Simulation summary

We ran PBEsol on orthorhombic La₂Ag₃Si [Pmm2] and found that its density is 7.568 g/cm³, its mean distance to the nearest neighbour is 2.826 Å, its lattice constant a is 3.737 Å, its lattice constant b is 4.511 Å, its lattice constant c is 8.193 Å and its mean distance from the Ag site to its first shell of neighbours is 2.670 Å.
When tetragonal HfMgAl₂ [P4/mmm] is calculated with r²SCAN, the density is 5.947 g/cm³, the mean distance to the nearest neighbour is 2.924 Å, the lattice constant a is 4.194 Å, the lattice constant c is 4.075 Å and the mean distance from the Mg site to its 12 nearest neighbours is 2.938 Å.
When HgIn4As4S [R3m] is calculated with r²SCAN, the density is 5.862 g/cm³, the mean distance to the nearest neighbour is 2.594 Å, the lattice constant a is 4.305 Å, the lattice constant c is 52.51 Å and the mean distance from the In site to its 4 nearest neighbours is 2.629 Å.
We ran r²SCAN on TiAl3-type TaPt₃ and found that its density is 20.41 g/cm³, its mean distance to the nearest neighbour is 2.784 Å, its lattice constant a is 3.937 Å, its lattice constant c is 8.044 Å and its mean distance from the Ta site to its 12 nearest neighbours is 2.804 Å.